Calculated properties

At the r2SCAN+rVV10 level, orthorhombic TlCrO2Cl2 [Pmm2, No. 25] ((001)-layered antiferromagnetic order) shows a net spin moment of 0.0 Bohr magnetons per atom.

According to LDA, cubic BaAlBr6 [Fm-3m, No. 225] (pressure: 6 GPa) has an average volume per atom of 36 Å³/atom.

At the r2SCAN+rVV10 level, rhombohedral NaLi2MoF6 [R-3, No. 148] shows a largest single-site spin moment (m_max) of 2.636 μB.

According to GGA-PBEsol, triclinic WTa2 [P-1, No. 2] has an electronic density of states near the Fermi level (within about 0.2 eV) of 0.921 states/eV per atom.

At the MACE-MPA-0 (machine-learned potential) level, monoclinic Mg2CdHg3O6 [C2/m, No. 12] shows a bulk modulus B0 of 87 GPa.

At the LDA level, C10H15N3O8 [P1] (remark: doubtful) shows a harmonic mean of the directional hole effective masses of 3.247 m0.

At the PBEsol+D3(BJ)+U+SOC level, tetragonal Cs2Ca2AsSb [P4mm, No. 99] shows a me* of 0.22 m0.

According to r2SCAN+D3(BJ), C4H12Br4FeP [F-43m] (at 1.5 GPa) has an average volume per atom of 13 Å³/atom.

According to r²SCAN, orthorhombic Sc5SeS4 [Immm, No. 71] (-1.5% [100] uniaxial strain) has a longest S bond length in the first coordination shell of 2.639 Å and an average Poisson strain of 0.488 %.

At the r²SCAN level, CaNi3SiGe3O12 [R-3] shows an average volume per atom of 9 Å³/atom.

At the LDA level, monoclinic Cs2TiF2Br4 [C2/m, No. 12] shows an average volume per atom of 28 Å³/atom.

According to MS-B86bl, VFe3 [Pm-3m] (remark: doubtful) has a formation energy of 0.0 eV per atom.